When Os replacing Ta in N₃Ta₄ (space group #139) (vacancy-ordered rock-salt structure, the lowest of the inequivalent sites) is calculated with r2SCAN (remark: not checked against measurements; the ideal crystal is unstable in this method), the solution energy of Os relative to bulk Os and bulk Ta is 3.08 eV. We ran PBEsol on r²SCAN geometries on Ga replacing C in CTa (space group #225) (rich limits set by the pure elements or spontaneous vacancies, ignoring other compounds) (remark: not checked against measurements) and found that its solution energy of Ga under Ta-rich conditions, relative to bulk Ga is 3.91 eV and its solution energy of Ga under C-rich conditions, relative to bulk Ga is 4.34 eV. We ran RPBE on r²SCAN geometries on Zn replacing C in CW (space group #187) (rich limits set by the pure elements or spontaneous vacancies, ignoring other compounds) (remark: not checked against measurements) and found that its solution energy of Zn under W-rich conditions, relative to bulk Zn is 6.35 eV and its solution energy of Zn under C-rich conditions, relative to bulk Zn is 6.76 eV. When Mn replacing Ni in NiSi₂ (space group #225) is calculated with RPBE on r²SCAN geometries (remark: not checked against measurements), the solution energy of Mn relative to bulk Mn and bulk Ni is -0.21 eV. We ran optB86b-vdW on r²SCAN geometries on interstitial Sb in ZrN (space group Fm-3m) (remark: not checked against measurements; it pushes an atom of N off its site) and found that its heat of solution of Sb from bulk antimony is 12.01 eV. When one C atom captured by the Rh monovacancy in RhSi (space group #62) (C next to 4 Si and 1 Rh, host Si displaced off the lattice sites, including the vacancy's formation, C taken from CH4 with release of H2, removed Rh referred to the pure element) is calculated with r²SCAN+rVV10 on rescaled r²SCAN geometries (remark: not checked against measurements), the E_sol (no ZPE) is 5.71 eV and the solution energy E_sol with r²SCAN ZPE is 5.16 eV. When an extra Ir atom in amorphous GeS2 (charge -1, Fermi level at mid-gap, mean over cells' lowest sites) is calculated with r²SCAN+rVV10 on r²SCAN geometries (remark: not checked against measurements; a learned potential made the glass; the guest binds to a flaw of the glass in some cells), the insertion energy relative to bulk Ir is -0.26 eV and the insertion energy relative to an isolated Ir atom is -7.84 eV. We ran optB86b-vdW on r²SCAN geometries on Cd replacing Au in Al₂Au (space group #225) (rich limits set by the pure elements or spontaneous vacancies, ignoring other compounds) (remark: not checked against measurements) and found that its solution energy of Cd under Au-rich conditions, relative to bulk Cd is 2.13 eV and its solution energy of Cd under Al-rich conditions, relative to bulk Cd is 0.81 eV.